First-principles data

With optB88-vdW, we obtain for Ir2Ti3Ge3 (P-62m) a density of states within about 0.2 eV of the Fermi energy of 0.746 states/eV per atom. Calculations on Al4NiLaGe2 (R-3m) with r2SCAN meta-GGA yield a density of states within about 0.2 eV of the Fermi energy of 0.197 states/eV per atom. With HISS, we obtain for AlRu2 (P-3m1) (remark: not the ground state) a density of states within about 0.2 eV of the Fermi energy of 0.107 states/eV per atom, a spin polarisation in the vicinity of the Fermi level of -16.53 % and a largest local magnetic moment (spin contribution) of 1.719 μ_B. With DFT (PBEsol), we obtain for AlNiCo2 (P4/mmm) ([110] axis strained uniaxially by -2%) a density of states within about 0.2 eV of the Fermi energy of 1.186 states/eV per atom, a mean Fermi velocity ⟨vF⟩ of 1.889 10⁵ m/s, a spin polarisation in the vicinity of the Fermi level of -70.88 %, a largest local magnetic moment (spin contribution) of 1.302 μ_B, an elastic strain energy of 3.721 meV/atom and a uniaxial stress σ (positive in tension) of -5.615 GPa. With HSE12s, we obtain for ruthenium disulfide (P42/mnm) a density of states within about 0.2 eV of the Fermi energy of 0.296 states/eV per atom. With r2SCAN meta-GGA, we obtain for Pd2B (C2/m) a density of states within about 0.2 eV of the Fermi energy of 0.340 states/eV per atom. With PBEsol+SOC, we obtain for trigonal barium disilicide (biaxially strained by -1.5% in the (11-20) plane) a density of states within about 0.2 eV of the Fermi energy of 0.350 states/eV per atom. With r2SCAN+rVV10, we obtain for AlPdF6 (C2/m) a density of states within about 0.2 eV of the Fermi energy of 0.669 states/eV per atom. With vdW-DF-cx, we obtain for ZnAu2Sr (R-3m) a density of states within about 0.2 eV of the Fermi energy of 0.378 states/eV per atom and a mean Fermi velocity ⟨vF⟩ of 8.298 10⁵ m/s. With HSE06 hybrid DFT, we obtain for Pd2YMg (P4/mmm) a density of states within about 0.2 eV of the Fermi energy of 0.374 states/eV per atom, a mean Fermi velocity ⟨vF⟩ of 7.325 10⁵ m/s, a polycrystalline shear modulus in the Voigt-Reuss-Hill approximation of 34.51 GPa, a Young's modulus E in the Hill approximation of 91.85 GPa, a C11 of 126.1 GPa and a C12 of 66.69 GPa. With r2SCAN+SOC, we obtain for SnV2 (I4/mmm) a density of states within about 0.2 eV of the Fermi energy of 0.638 states/eV per atom and a mean Fermi velocity ⟨vF⟩ of 3.325 10⁵ m/s. With DFT (PBEsol), we obtain for CoCuGa2 (I-4m2) a density of states within about 0.2 eV of the Fermi energy of 0.369 states/eV per atom, a mean Fermi velocity ⟨vF⟩ of 4.950 10⁵ m/s, a polycrystalline shear modulus in the Voigt-Reuss-Hill approximation of 54.04 GPa, a Young's modulus E in the Hill approximation of 145.6 GPa and a Poisson's ratio νH in the Hill approximation of 0.347. Calculations on TaSb4 (C2/c) with DFT (PBEsol) yield a density of states within about 0.2 eV of the Fermi energy of 0.461 states/eV per atom. Calculations on GaPd2Ta (P4/mmm) with DFT (PBEsol) yield a density of states within about 0.2 eV of the Fermi energy of 0.627 states/eV per atom, a mean Fermi velocity ⟨vF⟩ of 5.037 10⁵ m/s, a polycrystalline shear modulus in the Voigt-Reuss-Hill approximation of 65.81 GPa, a Young's modulus E in the Hill approximation of 177.8 GPa, a C11 of 271.0 GPa and a C12 of 148.8 GPa. With DFT (PBEsol), we obtain for Bi2Hg2RbCs (P4mm) a density of states within about 0.2 eV of the Fermi energy of 0.371 states/eV per atom, a polycrystalline shear modulus in the Voigt-Reuss-Hill approximation of 6.40 GPa, a Young's modulus E in the Hill approximation of 16.82 GPa, a C11 of 25.77 GPa, a C12 of 7.73 GPa and a C13 of 12.01 GPa. Calculations on MoTaNb2 (Pmmm) (same cell size and shape as Nb2WMo) with DFT (PBEsol) yield a density of states within about 0.2 eV of the Fermi energy of 1.089 states/eV per atom and a mean Fermi velocity ⟨vF⟩ of 5.578 10⁵ m/s. Calculations on WV2TiN4 (P3m1) (same cell size and shape as TiTa2WN4) with r2SCAN+SOC yield a density of states within about 0.2 eV of the Fermi energy of 0.294 states/eV per atom. Calculations on FeMn5 (P-62m) (sheared by +1.12% between the [11-20] and [1-100] axes) with DFT-LDA yield a density of states within about 0.2 eV of the Fermi energy of 1.242 states/eV per atom. With vdW-DF-cx, we obtain for Ir2ZnAl (Fm-3m) a density of states within about 0.2 eV of the Fermi energy of 0.252 states/eV per atom and a mean Fermi velocity ⟨vF⟩ of 9.555 10⁵ m/s. Calculations on VTaTi2C4 (R-3m) with HSE06 hybrid DFT yield a density of states within about 0.2 eV of the Fermi energy of 0.240 states/eV per atom. Calculations on InV3O6 (R3) with SOGGA yield a density of states within about 0.2 eV of the Fermi energy of 0.647 states/eV per atom, a spin polarisation in the vicinity of the Fermi level of 99.98 % and a largest local magnetic moment (spin contribution) of 1.884 μ_B. With WC, we obtain for SnZn6Nb (P4/mmm) a density of states within about 0.2 eV of the Fermi energy of 0.399 states/eV per atom. With r2SCAN meta-GGA, we obtain for AlPtMo3Nb3 (R3) (remark: doubtful: the average over energy may be far from the value at the Fermi level itself, and can even change the other way) a density of states within about 0.2 eV of the Fermi energy of 1.149 states/eV per atom. With DFT (PBEsol), we obtain for Ni2Sc2Ge (Immm) a density of states within about 0.2 eV of the Fermi energy of 0.776 states/eV per atom, a polycrystalline shear modulus in the Voigt-Reuss-Hill approximation of 45.03 GPa, a Young's modulus E in the Hill approximation of 120.8 GPa, a Poisson's ratio νH in the Hill approximation of 0.342, an isotropic aggregate VP of 5.561 km/s and a transverse wave speed cT in a polycrystalline solid of 2.727 km/s. With HSE06 hybrid DFT, we obtain for B20 AlPt ([111] axis strained uniaxially by +2.4%) a density of states within about 0.2 eV of the Fermi energy of 0.157 states/eV per atom, an elastic strain energy of 5.497 meV/atom and a uniaxial stress σ (positive in tension) of 5.093 GPa. Calculations on SrPt3Ag2 (P6/mmm) with AM05 yield a density of states within about 0.2 eV of the Fermi energy of 0.359 states/eV per atom. With SCAN+rVV10, we obtain for Bi2Ru2ZrHf (P-4m2) (same cell size and shape as HfZrRu2Sb2) a density of states within about 0.2 eV of the Fermi energy of 1.115 states/eV per atom. With DFT (PBEsol), we obtain for Au2YSi2 (I4/mmm) a density of states within about 0.2 eV of the Fermi energy of 0.240 states/eV per atom. With vdW-DF2, we obtain for Ga2Pd2HfLa (P-3m1) a density of states within about 0.2 eV of the Fermi energy of 0.936 states/eV per atom. Calculations on Zr3HfCN3 (Pm-3m) with DFT (PBEsol) yield a density of states within about 0.2 eV of the Fermi energy of 0.282 states/eV per atom, a polycrystalline shear modulus in the Voigt-Reuss-Hill approximation of 172.2 GPa, a Young's modulus E in the Hill approximation of 424.9 GPa, a C11 of 581.1 GPa, a C12 of 108.8 GPa and a C44 of 139.0 GPa. Calculations on Zn2IrSr (R3m) with r2SCAN meta-GGA yield a density of states within about 0.2 eV of the Fermi energy of 0.458 states/eV per atom, a mean Fermi velocity ⟨vF⟩ of 4.509 10⁵ m/s, a direction-averaged Drude plasma frequency of 4.107 eV, a ħω_p,ab of 4.655 eV, an ωp ∥ c of 2.692 eV and a directionally averaged resistivity–mean free path product of 18.21 10⁻¹⁶ Ω m². Calculations on Co6NbTa (Fm-3m) (biaxially strained by +2% in the (110) plane) with r2SCAN+rVV10 yield a density of states within about 0.2 eV of the Fermi energy of 0.740 states/eV per atom, an elastic strain energy of 15.69 meV/atom and a mean biaxial stress (tension positive) of 10.39 GPa.